DFT results

r2SCAN predicts that TiLa₂CaO₆(10-14) surface [#148] has a surface formation energy of 0.91 J m-2.